When WAs₂ in #140 is calculated with r2SCAN meta-GGA, the ΔEf is 0.15 eV/atom.
We ran PET-MAD-S 1.6 (machine-learned potential) on Ag₃BiSe₄ in #215 and found that its ΔEf is -0.09 eV/atom.
We ran GGA-PBEsol on Au₃PSe₄ in #31 and found that its ΔEf is 0.06 eV/atom.
When PtTeSe in #164 is calculated with HSE06+D3(BJ), the ΔEf is -0.45 eV/atom.
We ran AM05 on TiPdSi in #62 (remark: doubtful: it includes the strain energy of another functional's geometry) and found that its ΔEf is -0.94 eV/atom.
We ran SCAN on Hf₄SnS₁₀ in #12 (remark: doubtful: it includes the strain energy of another functional's geometry) and found that its ΔEf is -1.51 eV/atom.
We ran N12 on CaLaPd₂Si₄ in #38 and found that its ΔEf is -0.79 eV/atom.
We ran RPA@r2SCAN on AuCu5 in P-62m and found that its ΔEf is -0.02 eV/atom.
We ran PBEsol+D3(BJ) on C₂₀H₂₈Cl₂O₄ in #14 (remark: doubtful: it includes the strain energy of another functional's geometry) and found that its ΔEf is -0.26 eV/atom.
We ran MACE-MPA-0 (machine-learned potential) on SrLaInO4 in I4mm and found that its ΔEf is -2.65 eV/atom.
We ran HSE06 hybrid DFT on In₈N₄P₂SbAs in #8 and found that its ΔEf is 0.15 eV/atom.
We ran PET-OMat-S (machine-learned potential) on V₂Ir₅Mn in #38 and found that its ΔEf is -0.46 eV/atom.
When SrSnSe₂ in #26 is calculated with r2SCAN meta-GGA, the ΔEf is -1.40 eV/atom.
We ran r2SCAN meta-GGA on Cd3PbSe2Te2 in Fmm2 and found that its ΔEf is -0.56 eV/atom.
When CdTaNO₂ in #99 is calculated with RPA@r2SCAN, the ΔEf is -1.54 eV/atom.
When TiMo2Cu in P4mm is calculated with RPA@r2SCAN, the ΔEf is 0.03 eV/atom.
We ran TM on HfNb6C2N5 in Imm2 and found that its ΔEf is -1.10 eV/atom.
We ran rev-vdW-DF2 on C₃S₂ in #64 and found that its ΔEf is 0.56 eV/atom.
We ran vdW-DF2 on Ti₂NbCoSi₄ in #47 (remark: doubtful: it relaxed to a cell whose proportions differ from the given one's by over 8%) and found that its ΔEf is -0.09 eV/atom.
We ran AM05 on SnGeIn4Se8 in R3m (remark: doubtful: it includes the strain energy of another functional's geometry) and found that its ΔEf is -0.38 eV/atom.
We ran r2SCAN meta-GGA on NaNiTl₂F₆ in #139 and found that its ΔEf is -2.23 eV/atom.
We ran PET-OMAD-S (machine-learned potential) on La₄Al₃ in #148 and found that its ΔEf is -0.34 eV/atom.
When SrCaNi₂Al₆ in #38 is calculated with r2SCAN meta-GGA, the ΔEf is -0.36 eV/atom.
When Pt₉AlSn₂ in #123 is calculated with MACE-MPA-0 (machine-learned potential), the ΔEf is -0.50 eV/atom.
When Ti5Fe4Ir in P4/mmm is calculated with GGA-PBEsol, the ΔEf is -0.54 eV/atom.
We ran MS-PBEl on HfPtO₄ in #65 (started as Cmmm) (remark: doubtful: it includes the strain energy of another functional's geometry) and found that its ΔEf is -1.90 eV/atom.
We ran GGA-PBEsol on Zr3Pt4Sb4 in I-42m and found that its ΔEf is -0.89 eV/atom.
When Sc₈Fe₂InGa₅ in #139 is calculated with r2SCAN meta-GGA, the ΔEf is -0.48 eV/atom.
We ran HSE06 hybrid DFT on Ba₃Cu₆SiGe₂ in #12 (C2/m order with 56% unlike pairs) (remark: doubtful: it includes the strain energy of another functional's geometry) and found that its ΔEf is -0.29 eV/atom.
When ZnLuAlTe4 in I-4 is calculated with AM05 (remark: doubtful: it includes the strain energy of another functional's geometry), the ΔEf is -0.53 eV/atom.
We ran SCAN on Fe5Ge in P-3m1 (remark: doubtful: it includes the strain energy of another functional's geometry) and found that its ΔEf is -0.13 eV/atom.
We ran GGA-PBEsol on Ca₂ScIn₉ in #139 and found that its ΔEf is -0.36 eV/atom.